ordered Rb1.5K0.5CuP (Pm), point defect V_Rb[0] (site 2 of 3), supercell of 32 atoms by DFT-HSE06 -> calculated maximum bandgap in the neighbourhood of the Fermi energy 1.506 eV, max. atomic spin moment ms 0.072 Bohr magnetons
Rb2SeBr4 (I4/mmm), point defect Te_Br, substitution level 1/16 by DFT-HSE06 -> calculated maximum bandgap in the neighbourhood of the Fermi energy 1.473 eV, calculated HOMO-LUMO energy gap ΔEHL 1.473 eV, total spin magnetic moment of the cell 1 Bohr magnetons, max. atomic spin moment ms 0.301 Bohr magnetons
sodium cadmium tin bromide (Na2CdSnBr6) (R3), point defect Br_i[0], supercell of 30 atoms by DFT-HSE06 -> calculated maximum bandgap in the neighbourhood of the Fermi energy 1.849 eV, calculated HOMO-LUMO energy gap ΔEHL 0.634 eV, total spin magnetic moment of the cell 1 Bohr magnetons, max. atomic spin moment ms 0.256 Bohr magnetons
ordered Ga0.625Al0.375As (R3m), point defect Pb_Al (site 2 of 3), substitution level 1/9 by DFT-HSE06 (remark: doubtful) -> calculated maximum bandgap in the neighbourhood of the Fermi energy 0.709 eV, total spin magnetic moment of the cell 1 Bohr magnetons